{"formula": "MgZn5Se2Te4", "sg": "P3m1", "case": "neutral Se interstitial, 36-atom cell, from the pure elements", "xc": "optB88-vdW", "remark": "doubtful: it includes the strain energy of another functional's geometry", "defect formation energy [eV]": 1.35}
{"formula": "TaNbMo2Co10Al2", "sg": "Imm2", "xc": "vdW-DF3-opt2", "density of states within about 0.4 eV of the Fermi level [states/eV per atom]": 0.868}
{"formula": "UCoP2", "sg": "P4/nmm", "xc": "SevenNet-0 (machine-learned potential)", "volume [Å³ per atom]": 15.8}
{"formula": "Ti2CrCo", "sg": "P4/mmm", "case": "neutral Ti-on-Co antisite, 32-atom cell", "xc": "HSE06", "density of states within about 0.4 eV of the Fermi level [states/eV per atom]": 0.630}
{"formula": "NaAuCo2O4", "sg": "C2/m", "xc": "PET-OMAD-S (machine-learned potential)", "volume [Å³ per atom]": 10.8}
{"formula": "Ca3Mg2Ga", "sg": "C2/m", "xc": "v2-sregTM", "density of states within about 0.4 eV of the Fermi level [states/eV per atom]": 0.698}
{"formula": "Sn3Si3N8", "sg": "Imm2", "xc": "SevenNet-l3i5+D3(BJ) (machine-learned potential)", "bulk modulus [GPa]": 236}
{"formula": "PbCd3Se2S2", "sg": "Cm", "xc": "PBEsol", "transverse speed of sound in a polycrystal [km/s]": 1.434, "elastic Debye temperature [K]": 160.1, "hole mass (harmonic mean over directions) [m_e]": 0.740}
{"formula": "BaLaNiBiO6", "sg": "Cm", "case": "Mo incorporated on the Bi sublattice (Mo_Bi), site fraction 1/4", "xc": "r2SCAN", "remark": "doubtful", "lattice constant a [Å]": 9.975, "lattice constant b [Å]": 5.778, "lattice constant c [Å]": 5.806, "mean distance from the doped site to its 6 nearest neighbours [Å]": 1.932, "change in volume per atom [%]": -0.302}
{"formula": "ReOCl4", "sg": "I4", "case": "neutral Cl vacancy (V_Cl), 30-atom supercell, referenced to the pure elements", "xc": "HSE06", "remark": "doubtful: it includes the strain energy of another functional's geometry", "defect formation energy [eV]": 1.35}
{"formula": "Zr2NbTe6", "sg": "C2/m", "case": "two-dimensional structure, 1 ML", "xc": "rVV10", "cleavage energy [J/m²]": 0.42}
{"formula": "Bi3InTe6", "sg": "Cmc21", "case": "(010) facet, 7.6 Å slab", "xc": "revTPSS", "remark": "doubtful: it includes the strain energy of another functional's geometry", "surface energy [J/m²]": 0.17}
{"formula": "Ba2PtCuZn6", "sg": "R-3m", "case": "(10-10) facet, 7.6 Å slab", "xc": "r2SCAN+SOC", "calculated band gap [eV]": 0.00}
{"formula": "Ru6CoAg", "sg": "P4/mmm", "case": "Zn incorporated on the Ag sublattice (Zn_Ag), site fraction 1/4", "xc": "mBEEF", "remark": "doubtful: it includes the strain energy of another functional's geometry", "substitution energy [eV]": -1.32}
{"formula": "Mn5Cr3Co4Ge4", "sg": "P-43m", "xc": "PBEsol", "remark": "doubtful", "density of states within about 0.4 eV of the Fermi level [states/eV per atom]": 0.494, "spin polarisation near the Fermi level [%]": 50.64, "largest spin moment on one atom [μB]": 2.635, "energy of mixing from Cr2CoGe and Mn2CoGe in the F-43m structure [meV/atom]": -41.70}
{"formula": "Na3Sr2CaSb2Bi", "sg": "Amm2", "case": "neutral Sr-on-Ca antisite defect (Sr_Ca), 36-atom supercell, referenced to the pure elements", "xc": "PET-OMat-S+D3(BJ) (machine-learned potential)", "defect formation energy [eV]": -0.14}